{"compound": "ZnMoN2", "space_group": "P-6m2, #187", "method": "r2SCAN", "formation enthalpy [eV per atom]": -0.34}
{"compound": "Ti3As4", "space_group": "C2/m", "method": "r²SCAN+rVV10", "formation enthalpy [eV per atom]": -0.81}
{"compound": "Sc2WN4", "space_group": "P21/c, #14", "method": "r2SCAN", "formation enthalpy [eV per atom]": -1.36}
{"compound": "AlB8", "space_group": "Pm, #6", "method": "r2SCAN", "formation enthalpy [eV per atom]": -0.02}
{"compound": "Ca5Zr3Ge7TeO28", "space_group": "Pm, #6", "method": "r2SCAN", "formation enthalpy [eV per atom]": -2.56}
{"compound": "Ag2Th2N2TeSe", "space_group": "P4mm, #99", "method": "r2SCAN", "formation enthalpy [eV per atom]": -1.39}
{"compound": "ScAlNb2Te6", "space_group": "P21/c, #14", "method": "r²SCAN+rVV10", "formation enthalpy [eV per atom]": -0.72}
{"compound": "TiNb4Te8", "space_group": "P63/mmc, #194", "method": "PBEsol", "formation enthalpy [eV per atom]": -0.55}